| crystal | symmetry | case | theory | remark | ¹⁷⁷Hf principal hyperfine coupling constant (smallest in magnitude) [MHz] | intermediate-magnitude principal value of the ¹⁷⁷Hf hyperfine tensor [MHz] | hafnium-177 hyperfine interaction tensor eigenvalue farthest from zero [MHz] |
|---|---|---|---|---|---|---|---|
| HfZrO<sub>4</sub> | Pc, No. 7 | nitrogen–nitrogen complex (N<sub>O</sub>–N<sub>O</sub>), polar orthorhombic phase, Hf and Zr in alternate (001) planes, charge +3, spin 1/2, on the O site with 2 Hf and 1 Zr at a mean 2.11 Å and the O site with 2 Hf and 2 Zr at a mean 2.19 Å, about C1 symmetry, nucleus: Hf with 6 O at 1.96 to 2.35 Å and 2 N at 2.21 to 2.70 Å, 2.7 Å from the atom with the most spin | DFT-HSE06 | the isotropic part lacks core polarization | 60.2 | 60.9 | 80.6 |
| ferroelectric orthorhombic HfO<sub>2</sub> | - | zirconium–carbon complex (Zr<sub>Hf</sub>–C<sub>O</sub>), charge +1, spin 1/2, on the O site with 4 Hf at a mean 2.18 Å, about C1 symmetry, nucleus: Hf with 6 O at 2.05 to 2.24 Å and 1 C at 2.36 Å, 2.36 Å from the atom with the most spin | DFT-HSE06 | the electron may be partly the host's own; the isotropic part lacks core polarization | 70.4 | 71.8 | 95.1 |